Simulation summary

compound & space group & functional & interband part of Im ε(ω) at a photon energy of 3 eV & interband part of Im ε(ω) at a photon energy of 5 eV \\
\hline
SrRuGa6 & P4/mmm & r2SCAN & 14 & 8.1 \\
Cu$_5$PtNi$_2$ & I4/mmm, No. 139 & r2SCAN & 11 & 5.4 \\
MgZr2Nb & C2/m & r2SCAN & 13 & 9.8 \\
RhPd2Sn2 & Cmc21 & r2SCAN & 12 & 8.4 \\